Computed values

Calculations on RuZn4 in I4/m with DFT (PBEsol) yield a density of states N(E) averaged over approximately EF ± 0.4 eV of 0.382 states/eV per atom.
Calculations on TaNb₂B₄ in Immm with DFT-LDA yield a density of states N(E) averaged over approximately EF ± 0.4 eV of 0.298 states/eV per atom.
With BEEF-vdW, we obtain for Ti₈Sn in I4/mmm a density of states N(E) averaged over approximately EF ± 0.4 eV of 1.349 states/eV per atom.
Calculations on Co-site Rh (site 1 of 2) in Sr₂Co₂O₅ in Cm (on 1 of 8 sublattice sites) with DFT (PBEsol) yield a density of states N(E) averaged over approximately EF ± 0.4 eV of 0.586 states/eV per atom, a spin polarization near the Fermi level of -49.03 %, a M_tot per cell of 15.76 μB and a maximum local spin moment of 2.330 μB.
With r2SCAN meta-GGA, we obtain for neutral interstitial Y in Y₄AuAl₃ in P4/mmm (32-atom host supercell) (remark: doubtful) a density of states N(E) averaged over approximately EF ± 0.4 eV of 0.617 states/eV per atom.
Calculations on Sc-site Zr (4-fold site) in Sc₈CS₄ in R-3m (x_Zr = 3.12%) with HSE06 hybrid DFT yield a density of states N(E) averaged over approximately EF ± 0.4 eV of 0.414 states/eV per atom.
With r2SCAN meta-GGA, we obtain for Si-site As (site 1 of 2) in MgRh₂Zn₃Si₂ in P3m1 (on 1 of 8 sublattice sites) a density of states N(E) averaged over approximately EF ± 0.4 eV of 0.176 states/eV per atom.
Calculations on Ta₉As₂Te₁₆ in P1 (two solute atoms far from each other) with rVV10 yield a density of states N(E) averaged over approximately EF ± 0.4 eV of 0.459 states/eV per atom.
Calculations on Sn-site Bi (4-fold site) in La₂Rh₄GaSn₃ in C222 (on 1 of 9 sublattice sites) with r2SCAN+SOC yield a density of states N(E) averaged over approximately EF ± 0.4 eV of 0.638 states/eV per atom.
With r2SCAN meta-GGA, we obtain for SrAg₇Zn₅ in C2 a density of states N(E) averaged over approximately EF ± 0.4 eV of 0.325 states/eV per atom.
Calculations on ordered Sn₀.₅Si₀.₂₅Ge₀.₂₅ in P6₃mc with SCAN yield a density of states N(E) averaged over approximately EF ± 0.4 eV of 0.037 states/eV per atom.
Calculations on a neutral Ir antisite on the Pt site (site 2 of 3) in IrPt₃Ge₄ in Pm (32-atom host supercell) with DFT-LDA yield a density of states N(E) averaged over approximately EF ± 0.4 eV of 0.278 states/eV per atom.
Calculations on neutral interstitial As in SrRh₆SiAs₃ in P-6m2 (33-atom host supercell) with r2SCAN meta-GGA yield a density of states N(E) averaged over approximately EF ± 0.4 eV of 0.429 states/eV per atom.
With HSEsol, we obtain for Mo₂Ru₂CN in Pm a density of states N(E) averaged over approximately EF ± 0.4 eV of 0.392 states/eV per atom.
Calculations on Si-site In in LaAu₆Si₂ in P4/mmm (on 1 of 8 sublattice sites) with vdW-DF-C09 yield a density of states N(E) averaged over approximately EF ± 0.4 eV of 0.351 states/eV per atom.
With HSE06 hybrid DFT, we obtain for Ge-site As in Sc₄Ru₇Ge₆ in Im-3m (on 1 of 12 sublattice sites) a density of states N(E) averaged over approximately EF ± 0.4 eV of 0.509 states/eV per atom.